Computed values

According to r2SCAN+rVV10 on rev-vdW-DF2 geometries, an ordered monolayer of the phosphonic acid C4H11O3P (R-PO(OH)2 → RPO3H* + ½ H2, R = butyl) on bare Re(0001) (5.08 molecules per nm², 1 per cell) (remark: not checked against measurements) has a monolayer formation energy per molecule from the uncoated substrate and the vapor (negative values favorable) of -2.86 eV and a WF of the uncoated surface of 5.16 eV.
According to r2SCAN+rVV10 on rev-vdW-DF2 geometries, an ordered monolayer of the thiol C7H8S (R-SH → RS* + ½ H2, R = benzyl) on pristine (110) face of RuAl (3.19 molecules per nm², 2 per cell) (remark: not checked against measurements; r2SCAN+rVV10's magnetism here may be an artefact; a ring has leant over, and binds through its carbons) has a monolayer formation energy per molecule from the uncoated substrate and the vapor (negative values favorable) of -2.99 eV.
According to rev-vdW-DF2, an ordered monolayer of the amine C12H27N (R-NH2 → RNH2*, R = dodecyl) on pristine (10-10) face of AlN (3.24 molecules per nm², 1 per cell) (remark: not checked against measurements; protons moved, so the layer isn't quite the equation's product) has a monolayer formation energy per molecule from the uncoated substrate and the vapor (negative values favorable) of -3.38 eV and a reaction energy per unit area relative to the uncoated surface and gas-phase molecules (negative = favorable) of -11.0 eV/nm².
At the BEEF-vdW on rev-vdW-DF2 geometries level, an ordered monolayer of the thiol C11H25NS (R-SH → RS* + ½ H2, R = 11-aminoundecyl) on clean rhodium (111) surface (5.36 molecules per nm², 1 per cell) (remark: not checked against measurements) shows a monolayer formation energy per molecule from the uncoated substrate and the vapor (negative values favorable) of -2.31 eV and a WF of the uncoated surface of 5.36 eV.
At the BEEF-vdW on rev-vdW-DF2 geometries level, an ordered monolayer of the sulfonic acid C4H10O3S (R-SO3H → RSO3* + H*, R = butyl, H* on a surface anion) on bare (001)-oriented monoclinic ZrO2 surface (3.73 molecules per nm², 1 per cell) (remark: not checked against measurements; the surface may rebuild to a lower form) shows a monolayer formation energy per molecule from the uncoated substrate and the vapor (negative values favorable) of -2.26 eV.
At the BEEF-vdW on rev-vdW-DF2 geometries level, an ordered monolayer of the carboxylic acid C7H6O2 (R-COOH → RCOO* + ½ H2, R = phenyl) on pristine (100) face of ZrN (3.82 molecules per nm², 2 per cell) (remark: not checked against measurements) shows a monolayer formation energy per molecule from the uncoated substrate and the vapor (negative values favorable) of -3.10 eV and a WF of the uncoated surface of 2.71 eV.
According to rev-vdW-DF2, an ordered monolayer of the alkyne C6H10 (R-C≡CH → RCC* + ½ H2, R = butyl) on bare Pt(111) (5 molecules per nm², 1 per cell) (remark: not checked against measurements) has a monolayer formation energy per molecule from the uncoated substrate and the vapor (negative values favorable) of -1.51 eV, a reaction energy per unit area relative to the uncoated surface and gas-phase molecules (negative = favorable) of -7.5 eV/nm² and a WF of the uncoated surface of 5.99 eV.
According to optB88-vdW on rev-vdW-DF2 geometries, an ordered monolayer of the amine C4H11N (R-NH2 → RNH2*, R = butyl) on bare rutile SnO2(110) (2.33 molecules per nm², 1 per cell) (remark: not checked against measurements; sensitive to the slab's thickness) has a monolayer formation energy per molecule from the uncoated substrate and the vapor (negative values favorable) of -2.32 eV.
At the r2SCAN+rVV10 on rev-vdW-DF2 geometries level, an ordered monolayer of the alkyne C12H5F17 (R-C≡CH → RCC* + ½ H2, R = 1H,1H,2H,2H-perfluorodecyl) on clean ruthenium (0001) surface (3.17 molecules per nm², 2 per cell) (remark: not checked against measurements) shows a monolayer formation energy per molecule from the uncoated substrate and the vapor (negative values favorable) of -3.63 eV and a WF of the uncoated surface of 5.18 eV.
At the optB88-vdW on rev-vdW-DF2 geometries level, an ordered monolayer of the carboxylic acid C7H6O2 (R-COOH → RCOO* + H*, R = phenyl, H* on a surface anion) on pristine (100) face of MgO (3.79 molecules per nm², 2 per cell) (remark: not checked against measurements) shows a monolayer formation energy per molecule from the uncoated substrate and the vapor (negative values favorable) of -2.03 eV.
According to r2SCAN+rVV10 on rev-vdW-DF2 geometries, an ordered monolayer of the silanetriol C12H12O3Si (O-H* + R-Si(OH)3 → O-Si(OH)2R* + H2O, R = biphenyl-4-yl) on 4H-SiC(0001), with one OH on each top Si atom (4.88 molecules per nm², 2 per cell) (remark: not checked against measurements; on the hexagonally stacked one of this polytype's two terraces; the silanes aren't cross-linked; a packing that reacted further is lower, so the layer may not last) has a monolayer formation energy per molecule from the uncoated substrate and the vapor (negative values favorable) of 0.08 eV.
At the BEEF-vdW on rev-vdW-DF2 geometries level, an ordered monolayer of the phosphonic acid C18H39O3P (R-PO(OH)2 → RPO3H* + ½ H2, R = octadecyl) on clean titanium (0001) surface (4.49 molecules per nm², 1 per cell) (remark: not checked against measurements; r2SCAN+rVV10's magnetism here may be an artefact; without spin, though the layer may be magnetic) shows a monolayer formation energy per molecule from the uncoated substrate and the vapor (negative values favorable) of -4.39 eV.
According to r2SCAN+rVV10 on rev-vdW-DF2 geometries, an ordered monolayer of the carboxylic acid C12H22O2 (R-COOH → RCOO* + ½ H2, R = undec-10-enyl) on clean tungsten (110) surface (3.54 molecules per nm², 1 per cell) (remark: not checked against measurements; a carboxylate has bent over, and binds through its carbon too) has a monolayer formation energy per molecule from the uncoated substrate and the vapor (negative values favorable) of -3.26 eV.
According to BEEF-vdW on rev-vdW-DF2 geometries, an ordered monolayer of the carboxylic acid C11H5F17O2 (R-COOH → RCOO* + ½ H2, R = 1H,1H,2H,2H-perfluorodecyl) on bare WC(0001), ending in W (2.28 molecules per nm², 1 per cell) (remark: not checked against measurements; a carboxylate has bent over, and binds through its carbon too) has a monolayer formation energy per molecule from the uncoated substrate and the vapor (negative values favorable) of -1.76 eV.
According to rev-vdW-DF2, an ordered monolayer of the thiol C10H5F17S (R-SH → RS* + H*, R = 1H,1H,2H,2H-perfluorodecyl, H* on a surface anion) on bare GaN(10-10) (3.04 molecules per nm², 1 per cell) (remark: not checked against measurements) has a monolayer formation energy per molecule from the uncoated substrate and the vapor (negative values favorable) of -3.38 eV and a reaction energy per unit area relative to the uncoated surface and gas-phase molecules (negative = favorable) of -10.3 eV/nm².
According to BEEF-vdW on rev-vdW-DF2 geometries, an ordered monolayer of the aminosilane C10H12F5NSi (O-H* + R-SiMe2(NMe2) → O-SiMe2R* + HNMe2, R = pentafluorophenyl) on hydroxyl-terminated α-Al2O3(0001) (bridging OH, 15.3 nm⁻²) (3.41 molecules per nm², 2 per cell) (remark: not checked against measurements; includes a rearrangement of the surface) has a monolayer formation energy per molecule from the uncoated substrate and the vapor (negative values favorable) of 1.56 eV.
At the rev-vdW-DF2 level, an ordered monolayer of the alcohol C12H26O (R-OH → RO* + H*, R = dodecyl, H* on a surface anion) on bare tetragonal SrTiO3(001), TiO2-ended (4.95 molecules per nm², 3 per cell) (remark: not checked against measurements; protons moved, so the layer isn't quite the equation's product) shows a monolayer formation energy per molecule from the uncoated substrate and the vapor (negative values favorable) of -2.26 eV and a reaction energy per unit area relative to the uncoated surface and gas-phase molecules (negative = favorable) of -11.2 eV/nm².
According to r2SCAN+rVV10 on rev-vdW-DF2 geometries, an ordered monolayer of the carboxylic acid C8H8O2 (R-COOH → RCOO* + H*, R = benzyl, H* on a surface anion) on clean rutile TiO2(110) (2.61 molecules per nm², 1 per cell) (remark: not checked against measurements; sensitive to the slab's thickness) has a monolayer formation energy per molecule from the uncoated substrate and the vapor (negative values favorable) of -2.47 eV.
At the rev-vdW-DF2 level, an ordered monolayer of the alcohol C10H5F17O (R-OH → RO* + ½ H2, R = 1H,1H,2H,2H-perfluorodecyl) on bare Al(111) (2.42 molecules per nm², 1 per cell) (remark: not checked against measurements; a thicker slab binds a little more weakly) shows a monolayer formation energy per molecule from the uncoated substrate and the vapor (negative values favorable) of -1.82 eV and a reaction energy per unit area relative to the uncoated surface and gas-phase molecules (negative = favorable) of -4.4 eV/nm².
According to BEEF-vdW on rev-vdW-DF2 geometries, an ordered monolayer of the phosphonic acid C6H2F5O3P (R-PO(OH)2 → RPO3H* + ½ H2, R = pentafluorophenyl) on clean gold (111) surface (3.92 molecules per nm², 2 per cell) (remark: not checked against measurements; without the herringbone reconstruction) has a monolayer formation energy per molecule from the uncoated substrate and the vapor (negative values favorable) of -0.34 eV and a WF of the uncoated surface of 5.39 eV.
According to optB88-vdW on rev-vdW-DF2 geometries, an ordered monolayer of the aminosilane C10H16F9NSi (O-H* + R-SiMe2(NMe2) → O-SiMe2R* + HNMe2, R = 1H,1H,2H,2H-perfluorohexyl) on (0001) plane of low quartz (α-SiO2) with a silanol number of 9.7 OH/nm² (all geminal) (1.95 molecules per nm², 2 per cell) (remark: not checked against measurements) has a monolayer formation energy per molecule from the uncoated substrate and the vapor (negative values favorable) of -1.22 eV.
At the BEEF-vdW on rev-vdW-DF2 geometries level, an ordered monolayer of the carboxylic acid C12H25NO2 (R-COOH → RCOO* + ½ H2, R = 11-aminoundecyl) on clean molybdenum (110) surface (4.77 molecules per nm², 1 per cell) (remark: not checked against measurements; a carboxylate has bent over, and binds through its carbon too) shows a monolayer formation energy per molecule from the uncoated substrate and the vapor (negative values favorable) of -2.46 eV.
According to rev-vdW-DF2, an ordered monolayer of the alcohol C8H18O (R-OH → RO* + H*, R = octyl, H* on a surface anion) on pristine (110) face of RuO2 (5.1 molecules per nm², 2 per cell) (remark: not checked against measurements; r2SCAN+rVV10's magnetism here may be an artefact; protons moved, so the layer isn't quite the equation's product; without spin, though the layer may be magnetic) has a monolayer formation energy per molecule from the uncoated substrate and the vapor (negative values favorable) of -2.01 eV and a reaction energy per unit area relative to the uncoated surface and gas-phase molecules (negative = favorable) of -10.2 eV/nm².
According to optB88-vdW on rev-vdW-DF2 geometries, an ordered monolayer of the alkene C12H7F17 (Si-H* + R-CH=CH2 → Si-CH2CH2R*, R = 1H,1H,2H,2H-perfluorodecyl) on Si(110) with a full monolayer of atomic H in atop positions (2.39 molecules per nm², 1 per cell) (remark: not checked against measurements) has a monolayer formation energy per molecule from the uncoated substrate and the vapor (negative values favorable) of -2.52 eV.